{"formula": "ZnSb2O6", "sg": "#162", "xc": "HSE06", "heat of formation [eV/atom]": -1.38}